DFT results

r2SCAN+rVV10 gives an isolated slab with 8 metal-atom layers built from bulk ferroelectric Pca21 HfO2 in the (011) orientation (polar axis c, at +3% biaxial strain, bare, faces named by its polarization as cut) (remark: not checked against measurements) a longitudinal in-plane stress along the cell's 5.38 Å side in an equally strained bulk crystal (tension taken as positive) of 10.92 GPa, an in-plane stress σ orthogonal to the 5.38 Å cell vector (bulk reference at the same strain, + tensile, − compressive) of 9.84 GPa and a magnitude of the in-plane shear stress along the 5.38 Å cell edge in the bulk crystal at the same strain of 0.01 GPa.